C in Si(001) at −4% strain under Sb at Δμ = −0.02 eV / r2SCAN meta-GGA / surface free energy 0.375 J/m^2 / chemical potential Δμ at clearing -0.940 eV / distance in chemical potential to a phase boundary 0.92 eV / energy change upon segregation ΔE_seg 0.316 eV